First-principles data

According to r²SCAN with a full core hole, an O atom (neighbours Zn at 1.89 Å (which has 4 O), Ga at 1.97 Å (4 O), In at 2.37 Å (6 O), In at 2.37 Å (6 O); 1.89 Å from the defect) at an O vacancy (charge 0; the missing O was bonded to 1 In and 2 Ga; nearest metals Ga at 1.6 Å, Ga at 1.8 Å, In at 2.3 Å, Zn at 2.9 Å and Zn at 3.0 Å) in InGaZnO₄ in the amorphous state (1 eV broadening, energy scale calibrated to ZnO's measured peak) (remark: not checked against measurements; a learned potential made the glass) has an oxygen K-edge photoabsorption cross section at peak 1 of 3 of 0.99 Mb, a σ_peak (O K-edge, 2nd of 3 peaks) of 0.65 Mb and an oxygen K-edge X-ray absorption cross section at peak 3 of 3 of 0.73 Mb. According to r²SCAN with a full core hole, an O atom (of a hydroxyl; neighbours Zn at 1.94 Å (which has 5 O), In at 2.11 Å (5 O); H at 1.017 Å; 1.02 Å from the defect) at interstitial H (charge +1; as a hydroxyl; nearest metals Zn at 2.3 Å, In at 2.4 Å, Ga at 2.5 Å, Zn at 2.7 Å and In at 3.0 Å) in amorphous In-Ga-Zn oxide (In:Ga:Zn = 4:2:3) (1 eV broadening, energy scale calibrated to ZnO's measured peak) (remark: not checked against measurements; a learned potential made the glass; includes a lasting rearrangement of the glass) has an oxygen K-edge photoabsorption cross section at peak 1 of 3 of 0.95 Mb, a σ_peak (O K-edge, 2nd of 3 peaks) of 0.78 Mb and an oxygen K-edge X-ray absorption cross section at peak 3 of 3 of 1.18 Mb. According to LAK with a full core hole on r²SCAN geometries, an O atom (neighbours In at 2.09 Å (which has 6 O), In at 2.14 Å (5 O), In at 2.17 Å (6 O), In at 2.20 Å (5 O); 3.01 Å from the defect) at an O vacancy (charge 0; the missing O was bonded to 4 In; nearest metals In at 1.6 Å, In at 1.8 Å, In at 2.2 Å, In at 2.5 Å and In at 3.6 Å) in amorphous In2O3 (1 eV broadening, energy scale calibrated to ZnO's measured peak) (remark: not checked against measurements; a learned potential made the glass) has an oxygen K-edge photoabsorption cross section at peak 1 of 3 of 0.74 Mb, a σ_peak (O K-edge, 2nd of 3 peaks) of 0.92 Mb and an oxygen K-edge X-ray absorption cross section at peak 3 of 3 of 0.33 Mb.